Simulation summary

- thallium rhenium bromide Tl₂ReBr₆ [Fm3̄m, No. 225]: r2SCAN+rVV10 shifted to the HSE06 gap refractive index in the long-wavelength limit 2.24, high-frequency dielectric constant 5.03, refractive index at 589 nm 2.38, direct absorption edge (α = 1 μm⁻¹) 2.87 eV, calculated onset energy in excess of the band gap Eg 0.44 eV, direct absorption edge (α = 10 μm⁻¹) 2.94 eV
- Sr2VO(PO4)2 [Cc]: r2SCAN+U shifted to the HSE06 gap direct absorption edge (α = 1 μm⁻¹) 4.01 eV, calculated onset energy in excess of the band gap Eg 1.05 eV, direct absorption edge (α = 10 μm⁻¹) 5.13 eV, α_direct at λ = 589 nm 0.00 per μm, ideal solar cell efficiency for a 0.5 μm thick absorber with direct absorption only 1.5 %
- ZrTiPd₂Cu₂In₂ [P4̄m2, No. 115]: DFT (r2SCAN) Zr 4d electron count per atom (filled states) 3.1, Zr 4d-band center vs. EF (occupied states) -2.38 eV, Ti 3d electron count per atom (filled states) 2.9, Ti 3d-band center vs. EF (occupied states) -1.81 eV, Pd 4d electron count per atom (filled states) 9.2, Pd 4d-band center vs. EF (occupied states) -3.62 eV
- V-Mo-Ir compound V₆Mo₅Ir [Immm, No. 71]: DFT (r2SCAN) average V Bader charge 0.77 e, average Mo Bader charge -0.54 e, average Ir Bader charge -1.94 e